First-principles data

* 3C-gallium phosphide, Sn_P defect, charge -1: r2SCAN (remark: such values missed their lab check, which had only other elements; one k-point can split like atoms by about 0.3 eV) initial-state Ga 2p binding-energy shift from the perfect crystal (mean over 4 atoms 2.5 Å from the defect's centre) -0.85 eV, initial-state P 2p binding-energy shift from the perfect crystal (mean over 12 atoms 3.9 Å from the defect's centre) -0.32 eV
* monoclinic gallium(III) oxide, Al_Ga–Al_Ga pair, charge 0, on the Ga site with 6 O at 1.94 to 2.08 Å: r2SCAN (remark: such values missed their lab check, which had only other elements) initial-state Ga 2p binding-energy shift from the perfect crystal (mean over 2 atoms 2.6 Å from the defect's centre) 0.03 eV, initial-state Ga 2p binding-energy shift from the perfect crystal (mean over 2 atoms 4.0 Å from the defect's centre) 0.04 eV